TASK predicts that a sheet of ThOI2 [R3m] (2 layers) has an electron affinity of 3.6 eV.
r2SCAN+D3(BJ)-ATM predicts that rhombohedral Al3B2As5 (11-20) [#160] (7.5 Å film) has an electron affinity of 4.3 eV.
N12 predicts that monoclinic TlHfSe2Cl (100) [#11] (8.2 Å film) has an electron affinity of 3.7 eV.
HSE06 hybrid DFT gives a (010) slab of brookite (titanium dioxide) (4.6 Å film) an electron affinity of 4.1 eV. Experimentally, TiO2 (phase not stated) has an electron affinity of 4.1 eV.
r2SCAN+D3(BJ) gives monoclinic Y2ScGaN4 (010) [#12] (6.5 Å film) an electron affinity of 1.8 eV.
DFT (PBEsol) predicts that orthorhombic La2TaN3O (100) [#71] (7.9 Å film) has an electron affinity of 2.1 eV.
r2SCAN+rVV10 predicts that a two-dimensional structure of rhombohedral Cu2SnCl6 [#148] (2 layers) has an electron affinity of 5.1 eV.
r2SCAN meta-GGA predicts that the (010) surface of MgAg2SiSSe3 [Cm] (4.1 Å film) has an electron affinity of 3.3 eV.
r2SCAN meta-GGA gives a (100) slab of tetragonal Cs2UO4 (cesium uranate) [#139] (6.6 Å film) an electron affinity of 2.5 eV.
HISS gives a (010) slab of monoclinic ScNbO4 (scandium niobate) [#15] (10.5 Å film) (remark: doubtful: the cells may differ in a second way, such as a distortion that only some of them made, so their differences needn't come from the stated change) an electron affinity of 2.4 eV.
r2SCAN meta-GGA gives orthorhombic SrHOI (010) [#62] (10.5 Å film) an electron affinity of 1.4 eV.
SCAN+rVV10 gives a two-dimensional structure of monoclinic HBiSe2O6 [#9] (1 layer) (remark: doubtful) an electron affinity of 2.3 eV.
r2SCAN+D3(BJ) gives a two-dimensional structure of rhombohedral InGeTe3 [#148] (1 layer) an electron affinity of 4.2 eV.
HSE06 hybrid DFT gives a nitrogen substitutional on oxygen (N_O) in a sheet of H2P2ZrO6 (1 in 18) (remark: doubtful) an electron affinity of 4.3 eV.
HSE06 hybrid DFT predicts that rhombohedral PbSnSSe (11-20) [#160] (10.5 Å film) (remark: doubtful: the cells may differ in a second way, such as a distortion that only some of them made, so their differences needn't come from the stated change) has an electron affinity of 3.6 eV.
r2SCAN+rVV10 gives rocksalt lead telluride (110) [#225] (13.7 Å film) an electron affinity of 3.9 eV. In experiments on PbTe (cubic, Fm-3m), the electron affinity is 4.6 eV (298 K).
HSE06 hybrid DFT gives tetragonal Na3BrI2 (110) [#139] (6.3 Å film) an electron affinity of 1.9 eV.
HSE12s gives monoclinic MgSnFeF6 (100) [#5] (7.9 Å film) an electron affinity of 2.1 eV.
DFT (PBEsol) predicts that tetragonal In2GeTe (110) [#122] (6.8 Å film) has an electron affinity of 4.3 eV.
rMS-RPBEl gives a (010)-oriented slab of Ba3In2Bi4 (about 7 Å thick (on the ordered crystal's own axes)) an electron affinity of 2.9 eV.
rVV10 predicts that a two-dimensional structure of monoclinic In2Ga4Te3S3 [#8] (1 layer) (remark: doubtful) has an electron affinity of 4.6 eV.
WC predicts that tetragonal CdSn2Te3 (100) [#139] (8.8 Å film) has an electron affinity of 4.3 eV.
HISS gives tetragonal CsNaTe (100) [#129] (13.1 Å film) an electron affinity of 1.7 eV.
HSE06 hybrid DFT predicts that trigonal BaSrZn2Sn2 (11-20) [#164] (9.2 Å film) (remark: doubtful: the cells may differ in a second way, such as a distortion that only some of them made, so their differences needn't come from the stated change) has an electron affinity of 3.0 eV.